DFT results

crystal & symmetry & case & method & result \\
\hline
ScAgZn2 & Fm-3m & La substituting for Sc, 1 in 8 & WC & density of states within about 0.4 eV of the Fermi energy 0.417 states/eV per atom \\
orthorhombic Ga2IrHf5 & Fmmm, no. 69 & neutral Ir on the Ga site, supercell of 32 atoms & hybrid DFT (HSE06) & density of states within about 0.4 eV of the Fermi energy 0.746 states/eV per atom \\
monoclinic Pt2SSe2Te & P21, no. 4 & - & rVV10 & conduction-band effective mass 0.57 m_e \\
ScAgTe2 & P-421m & (001) surface, 13.7 Å film & DFT (LDA) & electron affinity (EA) 4.5 eV \\